tetragonal HfSiS₄ in I4₁/amd | DFT (r2SCAN) | mean electron effective mass 0.37 electron masses
trigonal ordered AlP₀.₅Sb₀.₅ in P3m1 | DFT-PBEsol (remark: doubtful: the gap is so narrow that the bands may be inverted) | mean electron effective mass 0.16 electron masses
cubic ordered Sr₀.₇₅Ca₀.₂₅S in Pm-3m | GLLB-SC | mean electron effective mass 0.44 electron masses
vacancy-ordered double perovskite cesium tin(IV) chloride, at 6 GPa | DFT (LDA) | mean electron effective mass 0.32 electron masses
cubic aluminum phosphide | PBEsol+D3(BJ) | mean electron effective mass 0.31 electron masses
tetragonal B₃N₂P in I-4m2 | DFT-PBEsol | mean electron effective mass 0.41 electron masses
cubic boron arsenide in F-43m, +3% uniaxial strain along [111] | DFT (LDA) | mean electron effective mass 0.31 electron masses
CaF2 in Fm-3m, at 20 GPa | DFT (LDA) | mean electron effective mass 0.56 electron masses
tetragonal TiSiC₂ in P-4m2 | AM05 | mean electron effective mass 0.50 electron masses
cubic zinc sulphide, -1.5% biaxial strain in the (001) plane | WC | mean electron effective mass 0.17 electron masses [experiment: unstrained ZnS (zincblende, F-43m): electron mass = 0.3 m_e (298 K)]
zinc-blende Si₀.₅Ge₀.₅, -1% biaxial strain in the (001) plane | GFN1-xTB (tight binding) (remark: doubtful: the gap is so narrow that the bands may be inverted) | mean electron effective mass 0.30 electron masses
cubic BaF2 in Fm-3m | BLYP+D3 | mean electron effective mass 0.49 electron masses
tetragonal ordered AlAs₀.₅Sb₀.₅ in P-4m2 | DFT-PBE | mean electron effective mass 0.11 electron masses
zinc-blende boron phosphide in F-43m | GLLB-SC | mean electron effective mass 0.31 electron masses [experiment: electron mass = 0.67 m_e (zincblende, 300 K)]
cubic ordered Ga₀.₇₅Al₀.₂₅Sb in P-43m | DFT-PBEsol (remark: doubtful: the gap is so narrow that the bands may be inverted) | mean electron effective mass 0.02 electron masses
CaCN2 in R-3m, -0.8% biaxial strain in the (0001) plane | DFT-PBEsol | mean electron effective mass 0.60 electron masses
zinc-blende AlAs in F-43m, +1% uniaxial strain along [001], other dimensions held | DFT-PBEsol (remark: doubtful) | mean electron effective mass 0.31 electron masses [experiment: unstrained AlAs (F-43m): electron mass = 0.71 m_e (low temperature)]
hexagonal ordered Hg₀.₅Zn₀.₅S in P6₃mc | revTPSS | mean electron effective mass 0.08 electron masses
rhombohedral germanium carbide in R-3m, +3% uniaxial strain along [1-100] | optB86b-vdW (remark: doubtful) | mean electron effective mass 0.36 electron masses
zinc-blende gallium phosphide, +1.2% biaxial strain in the (001) plane | DFT (LDA) | mean electron effective mass 0.31 electron masses [experiment: unstrained GaP (F-43m): electron mass = 0.35 m_e (298 K)]
MgZnSSe in P3m1, at 3 GPa | revPBE | mean electron effective mass 0.19 electron masses
tetragonal SrWSe₄ in I4₁/a | DFT-PBE | mean electron effective mass 0.76 electron masses
trigonal lithium zirconium nitride in P-3m1, +0.8% biaxial strain in the (0001) plane | DFT-PBE | mean electron effective mass 0.77 electron masses
rhombohedral potassium lanthanum sulfide in R-3m, at 4.5 GPa | DFT-PBEsol | mean electron effective mass 0.56 electron masses